DFT results

MGGAC run on tetragonal PdPt5Cu2 (I4/mmm) finished: near-Fermi-level density of states (DOS, window half-width ≈ 0.2 eV) = 0.804 states/eV per atom
mBEEF run on monoclinic Cu5In (C2/m) finished: near-Fermi-level density of states (DOS, window half-width ≈ 0.2 eV) = 0.302 states/eV per atom